Simulation summary

Bi<sub>2</sub>Mg<sub>10</sub>Te<sub>7</sub>(332) slab (Imm2) | r2SCAN+rVV10 | surface energy per unit area 0.48 J m-2
CaHgGe(101) slab (Pnma) | r2SCAN+rVV10 | surface energy per unit area 0.80 J m-2
Tb<sub>3</sub>SnB(310) slab (Pm-3m) | r2SCAN | surface energy per unit area 1.30 J m-2
NbCr<sub>2</sub>GaC<sub>2</sub>(10-11) slab (P6<sub>3</sub>/mmc) | r2SCAN | surface energy per unit area 2.07 J m-2
ordered Cs<sub>0.25</sub>K<sub>0.5</sub>Na<sub>0.25</sub>Ge<sub>0.5</sub>Si<sub>0.5</sub>(013) slab (Pnma) | r2SCAN | surface energy per unit area 0.31 J m-2
Pr3Lu3CrSbTe (P-6), (11-20) surface | r2SCAN | surface energy per unit area 0.92 J m-2
MgCu2-type ScFe<sub>2</sub>(100) slab | r2SCAN | surface energy per unit area 2.01 J m-2
NbVMn4 (F-43m), (311) surface, no spin | PBEsol | surface energy per unit area 3.34 J m-2
Zr<sub>8</sub>C<sub>4</sub>N<sub>3</sub>(20-1) slab (C2/m) | r2SCAN | surface energy per unit area 1.72 J m-2
TlAgHg2Si2O2F12 (P1), (121) surface | r2SCAN | surface energy per unit area 0.39 J m-2
Sc<sub>3</sub>Co<sub>4</sub>Pd<sub>2</sub>In<sub>2</sub>Sn(100) slab (Immm) | r2SCAN+rVV10 | surface energy per unit area 1.74 J m-2
Li<sub>2</sub>NbN<sub>2</sub>F(01-12) slab (P-3m1) | r2SCAN | surface energy per unit area 0.73 J m-2